1. NiSi2 in Fm-3m, single additional Si atom, occupying a Ni site after displacing its Ni atom: PBEsol + defect scattering theory (remark: not checked against measurements; the real crystal may never be dilute in its defects; less reliable, as a host atom has left its site; another form may be the real one) specific residual resistivity (dilute limit) 23.8 μΩ cm per at.%
2. a-HfO2/a-SiO2 interface with a nearby oxygen vacancy, 0.3 Å into the amorphous SiO2 from interface 2, total charge +1, reaction: H in the O vacancy → the vacancy + H on a nearby anion: r²SCAN + transition-state theory with a kT/h prefactor (remark: one path at one site in one model; not checked against measurements) log10 kf (kf in s⁻¹, ZPE-corrected) at 125 °C -16.0, log10 kf (kf in s⁻¹, ZPE-corrected) at 400 °C -4.0
3. A-La2O3, nitrogen atom occupying an oxygen lattice site complexed with a nitrogen atom occupying an oxygen lattice site, charge +2, at a 6-fold site of O and a 4-fold site of O, Cs symmetry, local vibrational mode: the only one, mainly a stretch of N-N: r2SCAN meta-GGA E_kin(atom)/E_kin(mode) for the other of the two N atoms in the defect 0.51, mode kinetic energy fraction on one of the two defect N atoms 0.49, angle between the c axis and the displacement of the other of the two N atoms in the defect 56 deg
4. nitrogen substituting for oxygen near the interface of amorphous Al2O3 on amorphous InGaZn4O7, at a depth of 0.3 Å in amorphous Al2O3 from interface 1, with 1 Al, 1 Ga and 2 Zn nearest neighbors: HISS (remark: one site in one model; includes a wider rearrangement of the stack; not converged with the cell's size; an unsure charge correction; the same calculation in HSE06 missed its lab check) +5/+4 trap level above the valence band edge of amorphous InGaZn4O7 1.17 eV
5. reaction RhO(MeCp)* → Rh(MeCp)* + O* on Rh(100): harmonic transition-state theory on rev-vdW-DF2 (remark: this method missed its lab check on barriers; a ligand is bound by another atom than usual; an adsorbate's ring lies on the surface, and has nearly left its metal) log10 of the reverse reaction rate per site in s⁻¹ at unit coverages and 300 °C 7.8
6. LaF3(0001), ligand transfer F* + Zn(C2H5)2 → C2H5* + ZnF(C2H5), which hands C2H5 to a top La atom (originally bonded to 9 F), simulation cell with a 1.33 nm² cross-section parallel to the surface: transition-state theory on ωB97M-V//r²SCAN+rVV10 (remark: r2SCAN+rVV10 missed its lab check on barriers; a lower path may exist; the barrier may be largely the molecule's release from another site; the products lie above the transition state) log10 r (r in s⁻¹ per free site) from the gas phase at 1 Torr, 150 °C -12.7, log10 r (r in s⁻¹ per free site) from the gas phase at 1 Torr, 250 °C -10.2, log10 r (r in s⁻¹ per free site) from the gas phase at 1 Torr, 350 °C -8.4, base-10 logarithm of the forward rate constant in s⁻¹ at 150 °C, with the adsorbed state as the initial state -9.0, base-10 logarithm of the forward rate constant in s⁻¹ at 250 °C, with the adsorbed state as the initial state -4.9, base-10 logarithm of the forward rate constant in s⁻¹ at 350 °C, with the adsorbed state as the initial state -2.1
7. 4H-SiC, nickel interstitial, 4H, charge state +1, 1 unpaired electron(s), free-carrier–phonon scattering omitted, defect density 1e20 cm⁻³, orientationally averaged: PBEsol (partly with r²SCAN force constants) + T-matrix and Boltzmann transport (remark: the same calculation in r2SCAN missed its lab check on dopants that give free carriers; the defect's scattering is probably a little low; leaves out scattering by the defect's spin or reorientation; rough, as its electronic state depends on the k-points; sensitive to a small gap between the defect's levels) phononic thermal conductivity kph at 200 K 273 W m⁻¹ K⁻¹, phononic thermal conductivity kph at 400 K 125 W m⁻¹ K⁻¹, phononic thermal conductivity kph at 600 K 85.7 W m⁻¹ K⁻¹
8. α-quartz SiO2 in P3221, C on Si's site next to interstitial Na, in its lowest form at each charge: r2SCAN meta-GGA (remark: the pair may not be bound; the supercell may bias an open shell's anisotropy; not checked against measurements) linear strain dependence of the formation energy under in-plane biaxial tension on (001), defect charge +2, Fermi level pinned at the valence band edge -4 meV/%, strain derivative of the defect formation energy for uniaxial stress along [100] (tensile strain positive), charge state +2, EF at the VBM, minimum over defect orientations -41 meV/%, upper limit over orientations of the formation energy vs. tensile strain slope, uniaxial stress along [100], charge +2, Fermi energy at the valence band edge 69 meV/%
9. transgranular (lattice) diffusion of N in fcc Au: DFT (PBEsol) (remark: the same calculation in r2SCAN missed its lab check) energy of N in the substitutional position above its ground-state configuration there 0.34 eV, energy of the N interstitial relative to the lowest-energy N configuration there 0.00 eV
10. amorphous HfO2 with 6.7 OH groups/nm², C atom (bonded to 3 H and N; one of 4 alike) of intact adsorbed SiH2(NMe2)2, areal coverage of 0.84 per square nanometer: r²SCAN+rVV10 (remark: one small patch, and a learned potential made the glass) length of the shortest carbon–hydrogen bond 1.09 Å, longest C–H bond 1.10 Å, d_C-N 1.48 Å, z − z(top heavy atom of the adsorbate-free surface) -0.6 Å
11. stibnite Sb2S3, tungsten interstitial: DD-RSH-CAM (remark: this charge state isn't settled) nearest-neighbour W–S distance, charge state -4 2.31 Å
12. layered hexagonal (held flat) AlN with Zn on 8.33% of the cation sites and Ti on 8.33% of the cation sites, clamped to the wurtzite phase's (0001) plane at 0% biaxial strain, one quasi-random Al40Zn4Ti4N48 cell: DFT (PBEsol) (remark: not checked against measurements) ΔE vs. wurtzite film 318.3 meV per formula unit
13. reaction Al(N(CH3)2)2(Me-amd)* → Al(N(CH3)2)2* + Me-amd* on Al-terminated Ni2Al3(10-11), Me-amd: N,N'-dimethylacetamidinate: harmonic transition-state theory on RPBE//rev-vdW-DF2 (remark: the barrier may be far too high, as the path may not begin at the reactant's lowest pose; no saddle, as the path falls straight to the products) log₁₀ of the forward rate constant kf (s⁻¹) at 200 °C 13.0, log₁₀ of the forward rate constant kf (s⁻¹) at 300 °C 13.1, log₁₀ of the forward rate constant kf (s⁻¹) at 400 °C 13.1, log10 of the reverse reaction rate per site in s⁻¹ at unit coverages and 300 °C 3.8, log10 of the reaction probability per gas-surface collision at 300 °C -3.7
14. O-adsorbed Ag(111) (θ = 3.5 O/nm², initially adsorbate-free surface), removal of one surface atom as AgO(g), simulation cell with a 0.86 nm² cross-section parallel to the surface: rev-vdW-DF2//r²SCAN+rVV10 (remark: not checked against measurements; an upper bound) removal energy of the most easily removed site found, with surface species providing any ligands 4.20 eV
15. TS for the homogeneous vapor-phase exchange of ligands that converts SnHCl and SiH4 into SnH2 and SiH3Cl, singlet PES: ωB97X-D3(BJ) length of the Sn-Cl bond being cleaved 2.57 Å, Mayer bond order (MBO) of the Sn–Cl bond being broken 0.51, length of the Si-H bond being cleaved 1.71 Å, Mayer bond order (MBO) of the Si–H bond being broken 0.47, r(Sn–H) for the bond being formed 1.87 Å, forming-bond Sn-H Mayer BO 0.46
16. hydroxylated anatase TiO2(001), with 4.7 terminal OH per nm², Br atom (in Br3Ti; bonded to Ti; one of 2 alike) of the adsorbed product of the step O-H* + TiBr4 → O-TiBr3* + HBr, coverage 0.78 per nm²: PBEsol ΔSCF on r²SCAN+rVV10 geometries (remark: its lab check passed, but had no case like this; the real surface's full reconstruction is left out; the product may have lower forms) EB(Br 3d5/2) (adsorbate-free surface E_vac = 0, calibrated to one experimental line) 74.00 eV